Zr₂GaP [R-3m]
functional: HSE06
lowest optical-branch frequency at the BZ center (negative for an imaginary mode): 150.7 cm⁻¹

BaFe2O6 [P-31m]
functional: HSE06
remark: not the ground state
calculated band gap: 2.20 eV

ordered In₀.₂₅Al₀.₇₅P₀.₅Sb₀.₅ [R3m], +1.5% (0001) biaxial strain, out-of-plane dimension fixed
functional: r²SCAN
remark: without LO-TO splitting
top zone-centre optical mode: 425 cm⁻¹

Al₆N₅As [P31m]
functional: PET-OMat-S (machine-learned potential)
single-crystal elastic constant C44: 88.15 GPa
Hill-averaged Poisson ratio: 0.253
longitudinal wave velocity of the polycrystalline aggregate: 8.905 km/s
transverse sound velocity vt of the polycrystalline aggregate: 5.118 km/s
Debye temperature from elastic constants: 735.5 K

NbWMoC₃ [Cm]
functional: PBEsol
electronic DOS in a window of about ±0.2 eV centered on the Fermi energy: 0.479 states/eV per atom
modulus of rigidity (Hill average): 208.2 GPa
Hill-averaged Young's modulus: 521.4 GPa
intraband plasma frequency ωp (isotropic average): 4.258 eV
direction-averaged resistivity scaling figure of merit (ρ0λ): 11.57 10⁻¹⁶ Ω m²
Hill-averaged Poisson ratio: 0.252

BaCu₂B₂ [I4/mmm]
functional: AM05
electronic DOS in a window of about ±0.2 eV centered on the Fermi energy: 0.347 states/eV per atom

TiSiO₄ [Pmc2₁]
functional: SCAN
electron effective mass: 1.84 m0

Cd2SnS3 [P-3m1]
functional: LDA
calculated band gap: 0.00 eV